First-principles data

crystal; space group; case; method; remark; surface energy [J m⁻²]
HfVO4 (hafnium vanadium oxide); P21/c; (0 0 1) face, t_film = 4.9 Å; vdW-DF; doubtful: it includes the strain energy of another functional's geometry; 1.1
IrAsTe(1 0 0) surface; Pmn21; t_film = 9.8 Å; DFT-HSE06; doubtful: it includes the strain energy of another functional's geometry; 1.5
In3Al2NP4; Cm; (010) surface, 3.9 Å film; DFT-r2SCAN; -; 0.7
SrGe2 (strontium germanide); R-3m; (11-20) face, t_film = 6.2 Å; DFT-HSE06; doubtful: it includes the strain energy of another functional's geometry; 0.6
Au4In2Sb (gold indium antimonide); R-3m; (11-20) face, t_film = 5.4 Å; DFT-HSE06; doubtful: it includes the strain energy of another functional's geometry; 0.5
ScHf2Zn9 intermetallic; C2/m; (1 0 0) face, t_film = 12.5 Å; DFT (LDA); doubtful: it includes the strain energy of another functional's geometry; 2.1
Pb3S2I2(1 1 0) surface; C2/m; t_film = 12.3 Å; DFT-PBEsol; -; 0.3
WCo3Al2; P4/mmm; (101) surface, 7.9 Å film; DFT-PBEsol; -; 3.1
Pt2Te (platinum telluride); P63/mmc; (0001) face, t_film = 8.7 Å; r2SCAN+SOC; -; 2.0
CsBr3 (cesium bromide); R-3m; (11-20) face, t_film = 6.4 Å; DFT-PBEsol; -; 0.1
KSrRhH6 (potassium strontium rhodium hydride); F-43m; (1 1 0) face, t_film = 10.8 Å; DFT-HSE06; -; 0.4
TaPt intermetallic; Cmcm; (0 0 1) face, t_film = 13.4 Å; PET-MAD-S 1.6 (machine-learned potential); -; 2.7